Simulation summary

Compound & Symmetry & Case & Functional & Remark & Energy of formation [eV per atom] & experiment \\
\hline
nickel perrhenate & No. 164 & - & rMS-RPBEl & doubtful: it includes the strain energy of another functional's geometry & -1.24 & - \\
ordered BiSbS$_{0.5}$Te$_{2.5}$ & No. 10 & ultrathin sheet, 1L & r2SCAN+rVV10 & doubtful: it includes the strain energy of another functional's geometry & -0.16 & - \\
ordered Cs$_{0.5}$K$_{0.5}$NaTe & No. 164 & - & MACE-MPA-0 (machine-learned potential) & - & -1.01 & - \\
ordered Ta$_{0.75}$Nb$_{0.25}$Ru & No. 123 & - & r2SCAN+rVV10 & - & -0.34 & - \\
Cs3Au2Br & P4/mmm & - & vdW-DF2 & doubtful: it includes the strain energy of another functional's geometry & -1.21 & - \\
PdCoV$_2$ & No. 123 & - & DFT (PBEsol) & - & -0.21 & - \\
CaBiSbO6 & P312 & - & DFT (LDA) & - & -1.82 & - \\
ordered BaTe$_{0.75}$Se$_{0.25}$ & No. 229 & - & MS-PBEl & - & -1.78 & - \\
Bi$_2$Rh$_2$Sr & No. 11 & - & PET-OMat-S (machine-learned potential) & - & -0.40 & - \\
Ru9Ir & P-6m2 & - & WC & doubtful: it includes the strain energy of another functional's geometry & -0.01 & - \\
Sc$_3$LuC$_3$ & No. 9 & - & r2SCAN+SOC & doubtful: it includes the strain energy of another functional's geometry & -0.67 & - \\
TaRu2 & I41/amd & - & BEEF-vdW & doubtful: it includes the strain energy of another functional's geometry & -0.24 & - \\
InCuHfSeS2 & P21/m & - & DFT (PBEsol) & - & -0.90 & - \\
TiInAg$_3$Se$_4$ & No. 215 & - & MACE-MPA-0 (machine-learned potential) & - & -0.45 & - \\
LaNaCs$_2$Br$_5$Cl & No. 107 & - & SevenNet-l3i5+D3(BJ) (machine-learned potential) & - & -2.13 & - \\
Mg2OS & I-42d & - & TPSS & doubtful: it includes the strain energy of another functional's geometry & -2.03 & - \\
Au4Ag3CdIn & Cm & - & optB88-vdW & doubtful: it includes the strain energy of another functional's geometry & -0.11 & - \\
ZnSiO3 & Ibam & - & DFT (r2SCAN) & - & -2.48 & ZnSiO3 (phase not stated): formation enthalpy = -1260 kJ/mol (298 K) \\
Al$_5$Rh$_2$ & No. 194 & - & DFT (LDA) & doubtful: it includes the strain energy of another functional's geometry & -0.76 & - \\
WTa$_2$S$_6$ & No. 12 & - & rev-vdW-DF2 & - & -1.05 & - \\
NaScS2 & R-3m & - & TM & doubtful: it includes the strain energy of another functional's geometry & -1.87 & - \\
ZnN$_6$ & No. 5 & - & DFT (LDA) & doubtful: it includes the strain energy of another functional's geometry & 0.10 & ZnN6 (phase not stated): formation enthalpy = 52 kcal/mol (298.15 K) \\
In$_6$La$_5$Sr & No. 71 & - & DFT (PBEsol) & - & -0.51 & - \\
TaTi & No. 65 & - & optPBE-vdW & doubtful: it includes the strain energy of another functional's geometry & 0.08 & - \\